DFT results

* S (#152): SCAN directional harmonic mean hole mass ⟨1/mh*⟩⁻¹ 0.802 m0
* ordered Hf0.25Zr0.75N (#12), -1.2% uniaxial strain parallel to [100]: r²SCAN average DOS within approximately ±0.4 eV of the Fermi level 0.297 states/eV per atom